orthorhombic silver (Cmcm) by DFT-PBEsol (remark: doubtful) => energy relative to the fcc structure 115.4 meV/atom
cubic platinum (Im-3m) by GFN1-xTB (tight binding) => energy relative to the fcc structure 12.15 meV/atom
cubic nickel (Im-3m) by EAM (force field) => energy relative to the fcc structure 73.29 meV/atom
hcp gold (P63/mmc), started as hcp by DFT-r2SCAN (remark: doubtful: it includes the strain energy of another functional's geometry) => energy relative to the fcc structure 2.69 meV/atom
hcp manganese (P63/mmc) by DFT-PBE => energy relative to the fcc structure -29.58 meV/atom
dhcp palladium by GFN1-xTB (tight binding) => energy relative to the fcc structure 6.09 meV/atom
hcp copper by EAM (force field) => energy relative to the fcc structure 3.07 meV/atom
tetragonal aluminum (I4/mmm) by PW91 (remark: doubtful: it includes the strain energy of another functional's geometry) => energy relative to the fcc structure 66.58 meV/atom